Simulation summary

## Mg2MoN2I (P-6m2)
PBEsol results
ΔHf: -0.4 eV atom⁻¹

## gamma-TiAl, under 3 GPa pressure
PET-OMAD-S (machine-learned potential) results
mean atomic volume: 15 Å^3/atom

## Nb₃V₃Sn₂ (R32), (0001) biaxial strain, ε = +1.6%
MACE-MPA-0 (machine-learned potential) results
elastic strain energy: 5.812 meV per atom
avg. in-plane stress (+ = tension): 3.203 GPa

## InGaO₃ (R32), (0001) biaxial strain, ε = +0.5%
PBEsol results
remark: doubtful
hole effective mass mh* harmonically averaged over directions: 2.333 m_0